Formula	Space group	System	Theory	Remark	Result	experiment
magnesium iron oxide (MgFe2O3)	C2/m, No. 12	-	PBEsol	not the ground state	near-Fermi-level density of states (DOS, window half-width ≈ 0.4 eV) 0.585 states/eV per atom; Γ-point frequency of the computational cell's topmost phonon branch 485.6 cm-1; largest single-site spin moment (m_max) 3.312 μB	-
calcium zinc silicide (CaZnSi)	Cmcm, No. 63	-	HSEsol	-	near-Fermi-level density of states (DOS, window half-width ≈ 0.4 eV) 0.180 states/eV per atom	-
intermetallic V3Cr2W7	Immm, No. 71	(100) biaxial strain, ε = +1.2%	r2SCAN	-	near-Fermi-level density of states (DOS, window half-width ≈ 0.4 eV) 0.505 states/eV per atom; strain-induced change in total energy 5.641 meV atom⁻¹; half-trace of the in-plane stress tensor (compression negative) 5.116 GPa	-
intermetallic Hf3Fe2Ni	P4/mmm, No. 123	-	r2SCAN	-	near-Fermi-level density of states (DOS, window half-width ≈ 0.4 eV) 0.690 states/eV per atom	-
cubic perovskite NbBaO3	-	-	LDA	-	near-Fermi-level density of states (DOS, window half-width ≈ 0.4 eV) 0.242 states/eV per atom	-
ordered Hf1.5Zr0.25Ti0.25Rh	I4mm, No. 107	-	LAK	-	near-Fermi-level density of states (DOS, window half-width ≈ 0.4 eV) 0.670 states/eV per atom	-
MgAl3	Fmmm	-	HSE12	-	near-Fermi-level density of states (DOS, window half-width ≈ 0.4 eV) 0.320 states/eV per atom	-
intermetallic Ta2RhAl3	P6_3/mmc, No. 194	-	HSEsol+SOC	-	near-Fermi-level density of states (DOS, window half-width ≈ 0.4 eV) 0.415 states/eV per atom	-
intermetallic Ta4Nb4CoRu	Cmmm, No. 65	-	r2SCAN	-	near-Fermi-level density of states (DOS, window half-width ≈ 0.4 eV) 0.690 states/eV per atom; degree of spin polarisation around EF 10.14 %; Γ-point frequency of the computational cell's topmost phonon branch 247.3 cm-1; largest single-site spin moment (m_max) 1.547 μB; mixing energy relative to Ta2Nb2Ru and Ta2Nb2Co in the I4/mmm structure -16.32 meV atom⁻¹	-
SnZrTiWS8	P-1, No. 2	-	GFN1-xTB (tight binding)	-	near-Fermi-level density of states (DOS, window half-width ≈ 0.4 eV) 0.607 states/eV per atom	-
rhodium silicide (RhSi2)	I4/mcm, No. 140	-	r2SCAN	-	near-Fermi-level density of states (DOS, window half-width ≈ 0.4 eV) 0.293 states/eV per atom; Γ-point frequency of the computational cell's topmost phonon branch 438.8 cm-1	-
manganese gallium germanide (MnGaGe)	Fmmm, No. 69	-	HSE06	-	near-Fermi-level density of states (DOS, window half-width ≈ 0.4 eV) 0.298 states/eV per atom; degree of spin polarisation around EF -18.77 %; largest single-site spin moment (m_max) 4.024 μB	MnGaGe (Cu2Sb type, P4/nmm): ordered moment = 1.66 μB (for Mn, M(I) site)